First-principles data

With r²SCAN, we obtain for ordered ZrGe<sub>0.125</sub>Si<sub>0.875</sub> [P-1, #2] a lowest thermal expansion in any direction at 300 K by r2SCAN of 6.6 10⁻⁶/K and a highest thermal expansion in any direction at 300 K by r2SCAN of 8.5 10⁻⁶/K.

With r²SCAN, we obtain for the (001) surface of Hf2ZrAlN [Cmcm] a surface energy of 2.03 J/m2.